First-principles data

wurtzite GaN with 37.5% Zn and 12.5% Mo on the cation sublattice, stress-free, one quasi-random Ga24Zn18Mo6N48 cell
functional: r2SCAN+rVV10
effective coordination number of Ga: 3.8
mean bond length of Ga: 1.937 Å
effective coordination number of Zn: 3.7
mean bond length of Zn: 2.005 Å
effective coordination number of Mo: 3.9
mean bond length of Mo: 1.878 Å

GaN in the flat-layer P6_3/mmc-type hexagonal structure (planarity imposed), with Zn on 16.7% and Hf on 16.7% of cation sites, clamped to the wurtzite phase's (0001) plane at +2% biaxial strain, one quasi-random Ga32Zn8Hf8N48 cell
functional: r2SCAN+rVV10
effective coordination number of Ga: 3.3
mean bond length of Ga: 1.911 Å
effective coordination number of Zn: 3.2
mean bond length of Zn: 1.974 Å
effective coordination number of Hf: 4.2
mean bond length of Hf: 2.061 Å

Mg/Ta co-doped rocksalt GaN with 8.33% Mg and 4.17% Ta on the cation sites, stress-free, one quasi-random Ga42Mg4Ta2N48 cell
functional: r2SCAN+rVV10
effective coordination number of Ga: 5.9
mean bond length of Ga: 2.106 Å
effective coordination number of Ta: 5.8
mean bond length of Ta: 2.087 Å
effective coordination number of Mg: 6.0
mean bond length of Mg: 2.185 Å